First-principles data

Calculations on a nanosheet of CdPSe$_3$ (+4% biaxial strain in its plane) with r²SCAN (remark: doubtful) yield a strain energy per atom of 24.24 meV atom⁻¹ and an average in-plane stress (tensile positive) of 2.507 N/m.